Calculated properties

Task: estimate the DFT-PBEsol result for a neutral missing Ti atom (v_Ti) in Ba4Ti2PtO10 in Cmce, No. 64 (34-atom cell).
Answer: M_tot per cell 4 Bohr magnetons and maximum local spin moment 0.619 Bohr magnetons

Q: What does DFT (LDA) give for the (001) surface of rutile VO2 in P42/mnm (7.1 Å film)?
A: The density of electronic states g(E) within roughly 0.2 eV on either side of the Fermi level is 0.619 states/eV per atom, the spin polarisation near the Fermi level is 46.22 % and the maximum local spin moment is 0.748 Bohr magnetons.